compound  space group  method  remark  surface energy per unit area [J/m^2]
rock-salt BaTe(110) surface  -  r2SCAN meta-GGA  -  0.45
monoclinic CaMg₃GeN₄(201) surface  Cm  r2SCAN meta-GGA  may be polar  1.47